CoNi3Pd2 in P3m1 by MACE-MPA-0 (machine-learned potential) => elastic constant C44 63.04 GPa, Poisson's ratio (Hill average) 0.326, longitudinal speed of sound in a polycrystal 5.363 km/s, transverse speed of sound in a polycrystal 2.725 km/s, elastic Debye temperature 390.1 K
ordered AlAs0.5Sb0.5 in P-4m2, tetragonal, -1% strain applied along the [110] axis by MS2 => energy relative to the unstrained cell 0.561 meV/atom, uniaxial stress, positive in tension -0.678 GPa
RbAgTe in P4/nmm by r2SCAN => energy of formation -0.73 eV per atom
La2LuAlO6 in R-3 by PET-OMat-S (machine-learned potential) => volume 12.9 Å³ per atom